## La2WO6 [P212121]
r2SCAN results
computed band gap: 3.7 eV

## Fe2RbTe3 [Cmcm]
HSE06 results
computed band gap: 1.4 eV

## Zn5Mg7Sr [Imm2]
r2SCAN results
computed band gap: 0.0 eV

## barium zirconium borate [R-3c]
r2SCAN results
computed band gap: 4.9 eV